When an N atom (in C2H6N; bonded to 2 C, and to Ga of the surface) of the adsorbed product of the step Hf(NMe2)4 → Hf(NMe2)3* + NMe2* on clean GaAs(110) (surface coverage 0.74 nm⁻²) is calculated with HSE06 ΔSCF on r²SCAN+rVV10 geometries (remark: not checked against measurements; the product may have lower forms), the N 1s core-electron binding energy shift (ΔCEBE) relative to N coordinated by 2 C and one Hf in the free TDMAH molecule is -0.88 eV.
We ran HSE06 ΔSCF on an N atom (bonded to 1 H at 1.02 Å and 2 Si at 1.77 to 1.80 Å; 1.8 Å into the amorphous Si3N4 from the interface at the N face (000-1) of Al0.25Ga0.75N) in a stack of Si$_{3}$N$_{4}$/Al$_{0.25}$Ga$_{0.75}$N structure with polar interfaces (remark: atoms' shifts narrowly missed their lab check; one small model of the interface; includes this model's interface dipole) and found that its N 1s binding energy shift relative to the average inside the Al$_{0.25}$Ga$_{0.75}$N layer is 0.84 eV.
When an N atom (bonded to 2 C and Zr, and to Ru of the surface; one of 2 alike) of intact adsorbed Zr(NMe2)4 on O-precovered Ru(0001) (0.25 ML, hcp sites, 2×2) (surface coverage 0.99 nm⁻²) is calculated with RPBE ΔSCF on r²SCAN+rVV10 geometries (remark: not checked against measurements), the N 1s photoemission binding-energy shift ΔE$_{b}$ from the N site bonded to 2 C and Zr in the gas-phase TDMAZr precursor, corrected by adding the surface's pre-adsorption work function is -0.18 eV.
When an N atom (in a molecule with no bond to the surface; bonded to 3 C; accepting an H bond from O) of intact adsorbed NMe3 on SiO$_{2}$ (amorphous, 4.1 surface OH per nm²) (surface coverage 0.69 nm⁻²) is calculated with PBEsol ΔSCF on r²SCAN+rVV10 geometries (remark: not checked against measurements; one small patch, and a learned potential made the glass; the surface is metastable, as it has a lower form; at best metastable, as a reacted form is lower), the core-level N 1s binding-energy shift (relative to N bonded to 3 C in gaseous NMe3) is 1.13 eV.
We ran HSE06 ΔSCF on r²SCAN+rVV10 geometries on an N atom (in C6H18HfN3; bonded to 2 C and Hf; one of 3 alike) of the adsorbed product of the step N-H* + Hf(NMe2)4 → N-Hf(NMe2)3* + HNMe2 on β-Si$_{3}$N$_{4}$(10$\bar{1}$0) surface with 4.5 NH$_{2}$ and 4.5 NH groups per nm² (surface coverage 0.76 nm⁻²) (remark: not checked against measurements; the product may have lower forms) and found that its N 1s core-electron binding energy shift (ΔCEBE) relative to N coordinated by 2 C and one Hf in the free TDMAH molecule is -1.46 eV.
When an N atom (bonded to 3 Si at 1.68 to 1.76 Å; 3.8 Å from the defect's centre; 3.7 Å into the amorphous Si3N4 from the interface) at a Si dangling bond (backed by two N and one O) (charge -1; 0.2 Å into the amorphous Si3N4 from the interface) in a stack of Si$_{3}$N$_{4}$ capped with SiO$_{2}$ is calculated with HSE06 ΔSCF (remark: atoms' shifts narrowly missed their lab check; one small model of the interface), the nitrogen 1s binding energy minus its average over the interior of the amorphous Si$_{3}$N$_{4}$ lacking the defect is -0.52 eV.
When an N atom (in C2H8N, which has no bond to the surface; bonded to 2 H and 2 C; donating 2 H bonds to O) of reacted HNMe2 (turned into C2H8N (with H from the slab, with no bond to the surface)) on fully oxygen-covered TiN(111), with the O adatoms extending the N sublattice and a third of them carrying H (surface coverage 1.08 nm⁻²) is calculated with PBEsol ΔSCF on r²SCAN+rVV10 geometries (remark: not checked against measurements; an idealized termination; other products may be lower; the hole is probably overscreened in this small cell; a charge-transfer final state, so the main line may lie higher), the core-level N 1s binding-energy shift (relative to N bonded to H and 2 C in gaseous HNMe2, after adding the adsorbate-free surface's work function) is 1.12 eV.
When a defect pair of a nitrogen substitutional on oxygen and a carbon substitutional on oxygen in monoclinic ordered Hf$_{0.5}$Zr$_{0.5}$O$_{2}$ (#7) (polar orthorhombic phase, Hf and Zr in alternate (001) planes, charge +3, on the O site with 2 Hf at 2.04 to 2.13 Å and 1 Zr at 2.17 Å and the O site with 2 Hf at 2.13 to 2.25 Å and 2 Zr at 2.13 to 2.26 Å, atom: N with 1 C at 1.31 Å, 2 Hf at 2.22 to 2.45 Å and 2 Zr at 2.27 to 2.64 Å, part of the defect) is calculated with PBEsol ΔSCF on r²SCAN geometries (remark: such values missed their lab check), the N 1s core-level binding energy shift relative to substitutional N on the O site in charge state -1 is 3.11 eV.
We ran r²SCAN ΔSCF on r²SCAN+rVV10 geometries on an N atom (in H5NSi3; bonded to 3 Si, and to Co of the surface) of reacted trisilylamine (split into H8NSi3 (on Co) and H (on Co)) on clean Co(0001) surface (surface coverage 1.19 nm⁻²) (remark: not checked against measurements; other products may be lower) and found that its N 1s binding energy shift relative to N bonded to 3 Si in gas-phase SiH$_{3}$(NSi$_{2}$H$_{6}$), with the work function of the adsorbate-free surface added is -1.66 eV, its initial-state N 1s CLS vs N bonded to 3 Si in SiH$_{3}$(NSi$_{2}$H$_{6}$)(g), after adding Φ of the adsorbate-free surface is 1.26 eV and its screening contribution ΔE$_{scr}$ to the N 1s XPS shift from N with 3 Si nearest neighbours in SiH$_{3}$(NSi$_{2}$H$_{6}$) vapour, after adding the surface's pre-adsorption work function is -2.92 eV.
When a defect pair of an interstitial hydrogen atom and a germanium substitutional on aluminum in AlN (charge 0, atom: N with 3 Al at 1.87 to 1.95 Å and 1 Ge at 1.90 Å, 1.9 Å from the defect) is calculated with PBEsol ΔSCF on r²SCAN geometries (remark: such values missed their lab check), the N 1s core-level shift relative to the perfect crystal is 0.21 eV.
When a defect pair of a gallium-site vacancy and a boron substitutional on gallium in GaN (charge -3, atom: N with 1 B at 1.50 Å and 2 Ga at 1.90 Å, 1.5 Å from the defect) is calculated with PBEsol ΔSCF on r²SCAN geometries (remark: such values missed their lab check), the N 1s core-level shift relative to the perfect crystal is -2.18 eV.
When an N atom (bonded to 2 C and Hf) of intact adsorbed Hf(NMe2)4 on clean Rh(111) surface (surface coverage 1.01 nm⁻²) is calculated with RPBE ΔSCF on r²SCAN+rVV10 geometries (remark: not checked against measurements; the hole is probably overscreened in this small cell; a charge-transfer final state, so the main line may lie higher), the ΔBE(N 1s) vs. N bonded to 2 C and Hf in Hf(NMe2)4(g) after adding Φ of the adsorbate-free surface is -0.01 eV.
When an N atom (bonded to 2 C and Zr; N-C 1.43 Å, N-Zr 2.08 Å) of intact adsorbed Zr(NMe2)4 on bare RuAl(110) (coverage 1.00 per nm²) is calculated with r²SCAN ΔSCF on r²SCAN+rVV10 geometries (remark: not checked against measurements), the N 1s photoemission binding-energy shift ΔE$_{b}$ from the N site bonded to 2 C and Zr in the gas-phase TDMAZr precursor, corrected by adding the surface's pre-adsorption work function is -0.07 eV, the initial-state part of the N 1s shift (relative to N bonded to 2 C and Zr in gaseous Zr(NMe2)4, after adding the adsorbate-free surface's work function) is 1.94 eV and the final-state (screening) part of the N 1s shift (relative to N bonded to 2 C and Zr in gaseous Zr(NMe2)4, after adding the adsorbate-free surface's work function) is -2.01 eV.
When an N atom (in C6H18N3Sn; bonded to 2 C and Sn; one of 3 alike) of the adsorbed product of the step Si-H* + Sn(NMe2)4 → Si-Sn(NMe2)3* + HNMe2 on Si(100)-(2×1) with two H atoms per dimer, one at each end (surface coverage 0.85 nm⁻²) is calculated with PBEsol ΔSCF on r²SCAN+rVV10 geometries (remark: not checked against measurements; the product may have lower forms), the shift in N 1s binding energy from that of N bonded to 2 C and Sn in tetrakis(dimethylamido)tin(IV) vapour is -1.33 eV.
When an N atom (in C4H13HfN2O; bonded to 2 C and Hf, and to Hf of the surface; one of 2 alike) of the adsorbed product of the step O-Hf(NMe2)3* + H2O → O-Hf(NMe2)2(OH)* + HNMe2 (earlier: Hf(NMe2)4 binds at O-H and loses NMe2 as HNMe2) on OH-terminated m-HfO$_{2}$($\bar{1}$11) (terminal OH: 2.3 nm⁻², bridging OH: 2.3 nm⁻²) (surface coverage 0.76 nm⁻²) is calculated with PBEsol ΔSCF on r²SCAN+rVV10 geometries (remark: not checked against measurements; the product may have lower forms), the N 1s core-electron binding energy shift (ΔCEBE) relative to N coordinated by 2 C and one Hf in the free TDMAH molecule is 0.17 eV.